Computed values

[r2SCAN] orthorhombic CePd2Si in Pnma: NN Pd–Si separation = 2.52 Å, NN Ce–Pd separation = 2.99 Å
[r2SCAN] monoclinic Ag3BiS6Y2 in C2/m: NN Ag–S separation = 2.74 Å, NN Y–S separation = 2.75 Å, NN Bi–S separation = 2.81 Å
[r2SCAN] chlorosodalite (Al3ClNa4O12Si3): NN Si–O separation = 1.62 Å, NN Al–O separation = 1.74 Å, NN Na–O separation = 2.33 Å, NN Na–Cl separation = 2.72 Å
[r2SCAN] monoclinic CCo2Ge2Sr2 in C2/m: NN Co–C separation = 1.74 Å, NN Co–Ge separation = 2.36 Å, NN Sr–C separation = 2.80 Å
[r2SCAN] orthorhombic MnSb3Y in Pbcm: NN Mn–Sb separation = 2.72 Å, closest Sb–Sb contact distance = 3.04 Å, NN Y–Sb separation = 3.22 Å
[r2SCAN] CaSc5Ag6 in Immm: NN Sc–Ag separation = 2.89 Å, NN Ca–Ag separation = 3.08 Å
[r²SCAN+rVV10] monoclinic C6H4Br2S in P21/c: NN C–H separation = 1.08 Å, closest C–C contact distance = 1.34 Å, NN C–S separation = 1.71 Å, NN C–Br separation = 1.88 Å
[r2SCAN] monoclinic Mn2Pt3Sc in C2/m: NN Mn–Pt separation = 2.67 Å, NN Sc–Pt separation = 2.73 Å
[r²SCAN+U] rhombohedral Bi2MnNiO6 in R3: NN Mn–O separation = 1.91 Å, NN Ni–O separation = 2.02 Å, NN Bi–O separation = 2.32 Å
[r²SCAN+rVV10] monoclinic Ba3ErSb3 in C2/c: NN Er–Sb separation = 3.03 Å, NN Ba–Sb separation = 3.33 Å
[r2SCAN] triclinic Li6O7Sn2 in P-1: NN Li–O separation = 1.92 Å, NN Sn–O separation = 2.00 Å
[r²SCAN+rVV10] orthorhombic K2Pd3Te4 in Fmmm: NN Pd–Te separation = 2.63 Å, NN K–Te separation = 3.68 Å
[r²SCAN+rVV10] orthorhombic O7Pu2Tl3 in Cmmm: NN Pu–O separation = 1.88 Å, NN Tl–O separation = 2.91 Å
[r2SCAN] triclinic BO3Sm in P-1: NN B–O separation = 1.35 Å, NN Sm–O separation = 2.29 Å
[r²SCAN+rVV10] triclinic C13H11N3O2Os in P-1: NN C–H separation = 1.08 Å, NN C–O separation = 1.16 Å, NN C–N separation = 1.35 Å, NN Os–C separation = 1.85 Å
[r²SCAN+U] CaCoO3 in C2/c: NN Co–O separation = 1.78 Å, NN Ca–O separation = 2.31 Å
[r2SCAN] tetragonal Sc3Y5 in P4mm: NN Y–Sc separation = 3.33 Å, closest Sc–Sc contact distance = 3.36 Å
[r²SCAN+rVV10] tetragonal Cs2LiNaTe2 in P-4m2: NN Li–Te separation = 3.03 Å, NN Na–Te separation = 3.03 Å, NN Cs–Na separation = 3.86 Å
[r²SCAN+U] monoclinic Ni2O8Rh3 in C2/m: NN Rh–O separation = 1.94 Å, NN Ni–O separation = 1.96 Å
[r2SCAN] hexagonal Al2HfNi4Ti in P-6m2: NN Ni–Al separation = 2.40 Å, NN Ti–Ni separation = 2.56 Å, NN Hf–Ni separation = 2.66 Å
[r2SCAN] Pr2(CN2)3 in C2/m: NN C–N separation = 1.21 Å, NN Pr–N separation = 2.47 Å
[r2SCAN] Y3Ir3Al in Cmcm: NN Ir–Al separation = 2.53 Å, closest Ir–Ir contact distance = 2.67 Å, NN Y–Ir separation = 2.93 Å
[r2SCAN] tetragonal Ga2GeV5 in I4/mcm: closest Ga–Ga contact distance = 2.47 Å, NN V–Ga separation = 2.50 Å, closest V–V contact distance = 2.53 Å, NN V–Ge separation = 2.60 Å
[r²SCAN+U] Sr2FeGeO6 in Fm-3m: NN Ge–O separation = 1.89 Å, NN Fe–O separation = 1.95 Å, NN Sr–O separation = 2.72 Å
[r2SCAN] K2LiBe2F7 in P-421m: NN Be–F separation = 1.52 Å, NN Li–F separation = 1.88 Å, NN K–F separation = 2.61 Å
[r2SCAN] Sc2Pt in P-62m: NN Sc–Pt separation = 2.60 Å
[r2SCAN] LaIrGeSi2 in I4mm: NN Ir–Si separation = 2.38 Å, NN Ir–Ge separation = 2.47 Å, NN La–Ge separation = 3.17 Å
[r2SCAN] tetragonal Co2FeZn in P4/mmm: NN Fe–Co separation = 2.43 Å, NN Co–Zn separation = 2.50 Å
[r2SCAN] orthorhombic LaNiZn3 in Cmcm: NN Ni–Zn separation = 2.44 Å, NN La–Ni separation = 3.00 Å
[r²SCAN+rVV10] β-Al2Te3: NN Al–Te separation = 2.55 Å
[r2SCAN] CaFeNiP2 in I-4m2: NN Fe–P separation = 2.25 Å, NN Ni–P separation = 2.25 Å, NN Ca–P separation = 3.04 Å
[r2SCAN] monoclinic MoNiRu in P21/m: closest Ni–Ni contact distance = 2.53 Å, NN Mo–Ru separation = 2.58 Å